{"formula": "NbTaLi2O6", "sg": "C2", "xc": "DFT-PBEsol", "minimum first-shell distance around Ta [Å]": 1.958, "distance from Ta to its farthest first-shell neighbor [Å]": 2.030}
{"formula": "TaNbCo4", "sg": "P-6m2", "case": "+2.4% biaxial strain in the (0001) plane", "xc": "DFT-PBEsol", "remark": "doubtful", "minimum first-shell distance around Ta [Å]": 2.707}
{"formula": "GaTaAs2Br2", "sg": "Pm", "xc": "PBE+D3(BJ)", "minimum first-shell distance around Ta [Å]": 2.544, "distance from Ta to its farthest first-shell neighbor [Å]": 2.949}
{"formula": "Nb7TaC4N4", "sg": "C2", "xc": "DFT (r2SCAN)", "minimum first-shell distance around Ta [Å]": 2.216, "distance from Ta to its farthest first-shell neighbor [Å]": 2.236}
{"formula": "Ta2YLaO8", "sg": "P2", "xc": "DFT-PBEsol", "minimum first-shell distance around Ta [Å]": 1.873, "distance from Ta to its farthest first-shell neighbor [Å]": 2.204}
{"formula": "NbTaAsP", "sg": "Cm", "xc": "DFT-PBEsol", "minimum first-shell distance around Ta [Å]": 2.502, "distance from Ta to its farthest first-shell neighbor [Å]": 2.619}
{"formula": "NbTaO5", "sg": "Pm", "xc": "DFT-PBE", "minimum first-shell distance around Ta [Å]": 1.941, "distance from Ta to its farthest first-shell neighbor [Å]": 2.186}